Computed values

1. SrCa2NSb in No. 123: LAK (remark: doubtful: the cell and its end members may not have kept one structure) E_mix (ref. Ca3NSb and Sr3NSb, both Pm-3m) 22.04 meV per atom